DFT results

According to DFT-r2SCAN, Ra2YbAg5S6 (space group C2/m) has a states at the Fermi level per eV per atom of its element (Ag 4d) of 0.15, a states at the Fermi level per eV per atom of its element (Ra 6d) of 0.034, a states at the Fermi level per eV per atom of its element (Yb 5d) of 0.027, a states at the Fermi level per eV per atom of its element (Yb 4f) of 3.09 and a states at the Fermi level per eV per atom of its element (S 3p) of 0.32.
According to GW (G₀W₀@r2SCAN), KOH·H2O (space group P21/c, no. 14) has a theoretical least direct gap of 8.13 eV, a quasiparticle weight at valence top of 0.80 and a quasiparticle weight at conduction bottom of 0.88.
At the DFT-r2SCAN level, SnRhTm (space group P-62m, no. 189) shows a wavelength (dip in reflectance) of 690 nm and a reflectance (dip in reflectance) of 43 %.
At the DFT-r2SCAN level, IrCo2Ti3 (space group P4/mmm, no. 123) shows a formation energy of -0.6 eV/atom.
At the DFT-HSE06 level, CuC10N2H6I4Br2 (space group P-1, no. 2) shows a sizes of the largest moments within atomic spheres (Cu) of 0.61 μB.
At the r2SCAN+rVV10 level, AcLa3Na4Se8 (space group R-3m, no. 166) shows an electrons per atom (filled shells, La 5d) of 1.8, an electrons per atom (filled shells, La 4f) of 0.2, a band centre from the valence band top (filled shells, La 4f) of -0.70 eV, an electrons per atom (filled shells, Ac 6d) of 1.9, an electrons per atom (filled shells, Ac 5f) of 0.5 and a band centre from the valence band top (filled shells, Ac 5f) of -1.94 eV.
According to DFT-r2SCAN, Zr5Si4 (space group P63/mcm, no. 193) (remark: metallic, and in good metals electrons carry most of the heat) has a bulk over shear modulus of 1.46, a longitudinal sound speed of 6.73 km/s, a transverse sound speed of 4.03 km/s, a mean sound speed of 4.45 km/s, a Debye temperature of 502 K and a minimum lattice thermal conductivity of 1.2 W/(m K).
At the DFT-r2SCAN level, IrNiFe6 (space group Cmmm, no. 65) shows an electrons per atom (filled shells, Fe 3d) of 6.7, a band centre from the Fermi level (filled shells, Fe 3d) of -2.90 eV, an electrons per atom (filled shells, Ni 3d) of 8.7, a band centre from the Fermi level (filled shells, Ni 3d) of -3.18 eV, an electrons per atom (filled shells, Ir 5d) of 8.1 and a band centre from the Fermi level (filled shells, Ir 5d) of -3.62 eV.
At the DFT-r2SCAN level, AgCu2SiSe4 (space group I-42m) shows an interband ε2 (0.5 eV) of 21, an interband ε2 (0.75 eV) of 7.5, an interband ε2 (1 eV) of 5.6, an interband ε2 (1.25 eV) of 2.0, an interband ε2 (1.5 eV) of 1.3 and an interband ε2 (2 eV) of 0.43.
According to r2SCAN+rVV10, C13H10N2O6S (space group P-1) has an electron mass (at 4° from b) of 2.7 m_e and an electron mass (at 11° from the normal to the bc plane) of 11 m_e.
According to DFT-r2SCAN, UIr3 (space group Pm-3m) has a bulk modulus of 274 GPa.
According to DFT-r2SCAN, CuDyAs2 (space group P4/nmm, no. 129) has a band centre from the Fermi level (filled shells, As 4p) of -3.29 eV.
At the DFT-r2SCAN level, Zn4Ca5Ge (space group P4/mmm, no. 123) shows an interband ε2 (3 eV) of 6.1 and an interband ε2 (5 eV) of 4.1.
According to DFT-r2SCAN, W2U11Li8Na2O44 (space group P-1, no. 2) has a mean Bader charge (Na) of 0.92 e, a mean Bader charge (Li) of 0.92 e, a mean Bader charge (U) of 3.02 e, a mean Bader charge (W) of 3.07 e and a mean Bader charge (O) of -1.10 e.
At the DFT-r2SCAN level, Sr3BN3 (space group P4/mmm) shows a shear modulus of 21.0 GPa, a Young's modulus of 57.5 GPa, a Poisson ratio of 0.37, a density of 4.27 g/cm³, a hydrostatic bulk modulus of 72.3 GPa and a universal anisotropy index of 10.
According to r2SCAN+rVV10, SnCaLi2Br6 (space group R3, no. 146) has an electron effective mass of 1.20 m_e.
At the r2SCAN+U level, Ag2NiTeO6 (space group P-1) shows an elastic constant (C44) of 54.2 GPa, an elastic constant (C55) of 64.4 GPa, an elastic constant (C66) of 27.5 GPa, an elastic constant (C14) of 10.0 GPa, an elastic constant (C15) of 6.5 GPa and an elastic constant (C16) of 6.0 GPa.
According to r2SCAN+rVV10, PuNa2RbBr6 (space group R3, no. 146) has a site moments (Pu) of 4.81 μB.
According to DFT-r2SCAN, Ga4Zn3PtSr2 (space group P-4m2, no. 115) has a states at the Fermi level of 0.41 per eV per atom.
At the DFT-r2SCAN level, SrPt3Ge (space group P4/nmm) shows a quadrupole coupling size (Ge) of 36.2 MHz and a highest NQR line (Ge) of 6.03 MHz.
At the DFT-r2SCAN level, Zr5Co4 (space group C2/m) shows a plasma frequency of 2.61 eV, a rms Fermi velocity of 2.10 ×10⁵ m/s, a resistivity times mean free path of 16.7 ×10⁻¹⁶ Ω m², a lowest plasma frequency of 2.22 eV, a highest plasma frequency of 3.12 eV and a resistivity times mean free path along best axis of 12.1 ×10⁻¹⁶ Ω m².
At the r2SCAN+rVV10 level, RbNa2Te4 (space group C2/c) shows a states at Fermi level with spin-orbit coupling of 0.35 per eV per atom.
According to DFT-r2SCAN, RhInTeO6 (space group P-31c, no. 163) has a volume of 12 Å³/atom.
According to r2SCAN+rVV10, Ag2HgGeTe2S2 (space group C2) has an elastic constant (C11) of 59.1 GPa, an elastic constant (C12) of 35.6 GPa, an elastic constant (C13) of 28.6 GPa, an elastic constant (C22) of 52.6 GPa, an elastic constant (C23) of 36.8 GPa and an elastic constant (C33) of 60.3 GPa.
At the DFT-r2SCAN level, V2BaNa2O7 (space group R32, no. 155) shows a volume of 20 Å³/atom.
According to r2SCAN+U, KCrO2 (space group R-3m) has a distance to the next valence band of its spin of 0.22 eV.
At the DFT-HSE06 level, Mn2CaTl3Cl9 (space group P-3m1, no. 164) shows a sizes of the largest moments within atomic spheres (Mn) of 4.44 μB.
At the DFT-r2SCAN level, PdZr3 (space group Cmcm, no. 63) shows an elastic constant (C11) of 157 GPa, an elastic constant (C12) of 71.3 GPa, an elastic constant (C13) of 92.4 GPa, an elastic constant (C22) of 132 GPa, an elastic constant (C23) of 105 GPa and an elastic constant (C33) of 160 GPa.
At the DFT-r2SCAN level, CdBiLiF6 (space group P-31c, no. 163) shows a formation energy of -2.6 eV/atom.
According to DFT-r2SCAN, rock-salt NiH has an interband ε2 (3 eV) of 6.7 and an interband ε2 (5 eV) of 5.0.
At the r2SCAN+U shifted to the HSE06 gap level, VSrLiF6 (space group P-31c, no. 163) shows a refractive index at long wavelengths of 1.45, an electronic permittivity of 2.12, a refractive index at 589 nm of 1.46, a birefringence at long wavelengths of 0.004, a birefringence at 589 nm of 0.005 and a Abbe number of 81.
According to r2SCAN+U, BaV2(P2O7)2 (space group P-1) has an elastic constant (C24) of 6.4 GPa, an elastic constant (C25) of 2.6 GPa, an elastic constant (C26) of -11.2 GPa, an elastic constant (C34) of -1.8 GPa, an elastic constant (C35) of 1.9 GPa and an elastic constant (C36) of -8.3 GPa.